When Ag3CaF6 [Cmmm] is calculated with r2SCAN, the lowest optical vibration at Γ is -1 cm⁻¹. When wolframite NiO4W is calculated with r2SCAN+U, the lowest optical vibration at Γ is 99 cm⁻¹. When Gd2O5Zr [Cmcm] is calculated with r2SCAN, the lowest optical vibration at Γ is 82 cm⁻¹. When Cl6GdLa17O24 [P2/m] is calculated with r2SCAN, the lowest optical vibration at Γ is -32 cm⁻¹. We ran r2SCAN on Hf2O6Zr [P2_1/c] and found that its lowest optical vibration at Γ is 63 cm⁻¹ and its highest vibration at Γ, with the longitudinal shift is 804 cm⁻¹. When Gd2Zr2O7 [Fd-3m] is calculated with r2SCAN, the lowest optical vibration at Γ is 39 cm⁻¹. We ran r2SCAN on Nb12BeAl4BC6 [P-6] and found that its lowest optical vibration at Γ is -137 cm⁻¹ and its highest vibration at Γ, without the longitudinal shift is 659 cm⁻¹. We ran r2SCAN+U on NiTa2O6 [P42/mnm] and found that its lowest optical vibration at Γ is 28 cm⁻¹. When FeO48PSi22 [P1] is calculated with r2SCAN, the lowest optical vibration at Γ is 50 cm⁻¹. We ran r2SCAN on Gd2MgHfO6 [P21/c] and found that its lowest optical vibration at Γ is 74 cm⁻¹. We ran r2SCAN on Au2CMo2O2 [R-3m] and found that its lowest optical vibration at Γ is 10 cm⁻¹ and its highest vibration at Γ, without the longitudinal shift is 707 cm⁻¹. When Bi2InS12Y5 [C2/c] is calculated with lattice dynamics at Γ (perturbation theory in HSE06, with r2SCAN's k-mesh correction), the lowest optical vibration at Γ is 49 cm⁻¹ and the highest vibration at Γ, without the longitudinal shift is 320 cm⁻¹.